Calculated properties

We ran GW (G₀W₀@PBE) on AlBN2 (R3m) and found that its theoretical min. direct gap is 5.570 eV.